Computed values

Crystal & Symmetry & System & Method & Remark & Result & observed \\
\hline
hexagonal Fe₃Re & P6₃/mmc, hexagonal & - & r2SCAN & - & E_f 0.39 eV per atom & - \\
Sn2SSe3 & Pc & - & r2SCAN & doubtful: it includes the strain energy of another functional's geometry & E_f -0.44 eV per atom & - \\
orthorhombic Hf₂SnSiO₈ & Pmmm, orthorhombic & - & PBE & - & mean atomic volume 11.6 Å³/atom & - \\
MnP-type NiSi & Pnma, orthorhombic & (110) surface, d_slab = 8.4 Å & PBEsol & - & WF 4.68 eV & NiSi (Pnma): work function = 4.7 eV \\
Heusler Ru₂AlTi & - & (110) surface, d_slab = 6.4 Å & PBE & doubtful: it includes the strain energy of another functional's geometry & E_surf 2.30 J m⁻² & - \\
orthorhombic Mo₃W₂Nb & Amm2, orthorhombic & (010) surface, d_slab = 4.5 Å & PBE & - & computed electronic band gap 0.00 eV & - \\
LaBiI6 & - & neutral La-on-Bi antisite in a sheet, 32-atom cell & PBE & - & ionization potential (IP) 6.75 eV & - \\
alpha-SnO & - & freestanding sheet, layer number N = 1 & LDA & - & ionization potential (IP) 5.66 eV & SnO (P4/nmm): ionisation energy = 4.65 eV (film, p-type, measured in air, photoelectron spectroscopy in air) \\
cubic PbAu₂ & Fd-3m, cubic & - & r2SCAN+rVV10 & - & computed HOMO-LUMO gap 0.000 eV & - \\
tetragonal AlCdCuMn & P4mm, tetragonal & (110) surface, d_slab = 8.0 Å & LDA & - & WF 4.55 eV & - \\
monoclinic NiCo₂FeB₂ & Cm, monoclinic & point defect V_Fe×, pure-element reservoirs, 36-atom supercell & PBEsol & - & E_f 1.84 eV & - \\
orthorhombic Cd₅Pt₅Sr₂ & Amm2, orthorhombic & - & PBE & - & density of electronic states g(E) within roughly 0.4 eV on either side of the Fermi level 0.411 states/eV per atom & - \\
tetragonal AlZnV₂ & P4/mmm, tetragonal & (110) surface, d_slab = 7.3 Å & PBEsol & - & density of electronic states g(E) within roughly 0.2 eV on either side of the Fermi level 0.719 states/eV per atom & - \\
monoclinic ordered SnSe₀.₂₅Te₀.₇₅ & C2/m, monoclinic & point defect Al_Sn (next to 2 Se and 4 Te), 6.25% Al substitution & PBEsol & doubtful: the cells may differ in a second way, such as a distortion that only some of them made, so their differences needn't come from the stated change & lattice constant a 14.54 Å; b lattice parameter 4.359 Å; unit-cell edge length c 7.599 Å; relative variation of the volume per atom -0.398 % & - \\
tetragonal Tc₂ThSi₂ & I4/mmm, tetragonal & point defect Sr_Th, (001) biaxial strain ε∥ = +1.6% (ordered-cell indexing), 1 of 5 sublattice sites & PBEsol & - & substitutional energy 1.73 eV & - \\
Ta2Se & P4/nmm & Nb substituting for Ta (8-fold site), 1 in 16 & vdW-DF-C09 & - & density of electronic states g(E) within roughly 0.4 eV on either side of the Fermi level 0.541 states/eV per atom & - \\